Calculated properties

compound	method	shortest film–substrate distance [Å]	interfacial dipole [eV]
Fm-3m Pb(100) on I4/mmm K2MgH4(001)	r2SCAN+rVV10	2.14	1.55